1. Bi2O6ZnZr (R3, #146): r2SCAN+D3(BJ)-ATM cell volume per atom 14 Å³/atom